CrB-type PtHf, point defect V_Hf×, 24-atom cell, Hf-rich by DFT (PBEsol) => formation energy 3.95 eV
Zn3LaSi [#107], point defect V_Zn× (4-fold site), 25-atom cell, from the pure elements by PET-OMAD-S (machine-learned potential) => formation energy 1.16 eV
Pt3SrP [#12], point defect Ar_i×, 30-atom cell, from the pure elements by DFT (PBEsol) => formation energy 4.77 eV
V2FeAg2KO8 [#147], point defect K_Ag×, 42-atom cell, from the pure elements by HSE06 hybrid DFT (remark: not the ground state; doubtful: it includes the strain energy of another functional's geometry) => formation energy -2.52 eV
Cu4GaTe5 [Cm], neutral Te vacancy (site 3 of 5), 30-atom cell, from the pure elements by r2SCAN meta-GGA => formation energy 1.50 eV
MoSi3C4 [#1], point defect V_C× (site 1 of 4), 32-atom cell, from the pure elements by SCAN+rVV10 (remark: doubtful: it includes the strain energy of another functional's geometry) => formation energy 3.05 eV
Nb10Si6C [#162], point defect Nb_i×, 34-atom cell, from the pure elements by r2SCAN+SOC => formation energy 5.21 eV
In2Ga6Se7S [P3m1], neutral Se vacancy (site 6 of 7), 48-atom cell, from the pure elements by r2SCAN+D3(BJ) => formation energy 3.31 eV
ordered Al0.75Ga0.25N [#156], point defect V_N× (site 4 of 4), 32-atom cell, from the pure elements by PET-OMat-S (machine-learned potential) => formation energy 4.66 eV
Hf2Sn2S5Se3 [Pm], neutral Se vacancy (site 3 of 3), 24-atom cell, from the pure elements by SevenNet-0 (machine-learned potential) (remark: doubtful: it includes the strain energy of another functional's geometry) => formation energy 2.74 eV
Ga2YSb [#123], point defect V_Y×, 32-atom cell, from the pure elements by r2SCAN meta-GGA => formation energy 2.60 eV
Al5In2Sb7 [#44], point defect V_Al× (site 2 of 3), 28-atom cell, from the pure elements by HSE06 hybrid DFT (remark: doubtful: it includes the strain energy of another functional's geometry) => formation energy 3.34 eV
MoNb10 [#12], point defect O_i×, 33-atom cell, Nb-rich by r2SCAN meta-GGA => formation energy -3.97 eV
ordered SrGa1.5Al0.5 [#187], point defect V_Sr×, 24-atom cell, from the pure elements by DFT (PBEsol) => formation energy 3.31 eV
BiSb2GaTe6 [P1], neutral Te vacancy (next to 2 Ga), 30-atom cell, from the pure elements by DFT-LDA (remark: doubtful: it includes the strain energy of another functional's geometry) => formation energy 1.06 eV
In4AgNi [#123], point defect V_In×, 24-atom cell, from the pure elements by HSE06 hybrid DFT (remark: doubtful: it includes the strain energy of another functional's geometry) => formation energy 1.25 eV
AlCd2AgSe4 [#121], point defect V_Se×, 32-atom cell, from the pure elements by r2SCAN+rVV10 => formation energy 2.89 eV
ordered Ga0.5Al0.5Sb [#21], point defect H_i×, 24-atom cell, from the pure elements by DFT (PBEsol) => formation energy 1.36 eV
SnSSe [P63mc], neutral Se interstitial, 24-atom cell, from the pure elements by rVV10 (remark: doubtful) => formation energy 1.22 eV
Ta2AlLaO8 [#8], point defect V_O× (site 4 of 8), 48-atom cell, from the pure elements by HSE06 hybrid DFT => formation energy 6.81 eV
Ni4SrSbAs2 [#123], point defect As_Ni×, 32-atom cell, from the pure elements by DFT (PBEsol) => formation energy 0.71 eV
Nb2WMoSe8 [P1], neutral Nb vacancy (site 1 of 2), 24-atom cell, from the pure elements by rVV10 => formation energy 4.43 eV
SiO2 [#229], point defect V_O× (site 1 of 2), 24-atom cell, Si-rich by HSE06 hybrid DFT => formation energy 1.83 eV
Al2Zn9Y3 [#12], point defect V_Y× (17-fold site), 28-atom cell, from the pure elements by PET-MAD-S 1.6 (machine-learned potential) => formation energy 3.40 eV
ordered Cd0.5Zn0.5Se [#31], point defect V_Se× (next to 3 Cd and 1 Zn), 32-atom cell, from the pure elements by r2SCAN meta-GGA => formation energy 2.55 eV
IrSc6O12 [#148], point defect H_i×, 38-atom cell, from the pure elements by r2SCAN+rVV10 => formation energy -0.68 eV
ReK3C4N4O2 [#2], point defect V_C× (site 2 of 2), 28-atom cell, from the pure elements by r2SCAN meta-GGA => formation energy 1.56 eV
RhPO5 [#15], point defect V_Rh×, 28-atom cell, from the pure elements by DFT (PBEsol) => formation energy 7.58 eV
CsZn2BO3Cl2 [R32], neutral B interstitial, 36-atom cell, from the pure elements by PBEsol+D3 (remark: doubtful: it includes the strain energy of another functional's geometry) => formation energy 3.18 eV
ZrLi2Na2O4 [#12], point defect Li_i×, 27-atom cell, from the pure elements by DFT (PBEsol) => formation energy 1.44 eV
Zn3Sr2O5 [#71], point defect V_O× (site 3 of 3), 50-atom cell, from the pure elements by SevenNet-l3i5 (machine-learned potential) => formation energy 3.62 eV
TiLaGe3 [#194], point defect B_i×, 30-atom cell, from the pure elements by SevenNet-0 (machine-learned potential) => formation energy 1.90 eV